Crystal; Symmetry; Method; Result
YMg10Ag2; Fmmm; r²SCAN; "CIELAB lightness 88; CIELAB red-green coordinate a* 0.00; CIELAB b* (+ yellow, − blue) -3; C* value in CIELAB color space 3"
MgLa2Ca; Immm; r²SCAN; "C_abs/V of a small sphere in water (400–700 nm) 23 μm²/μm³; C_abs/V of a small sphere in water (700–1350 nm) 4.7 μm²/μm³"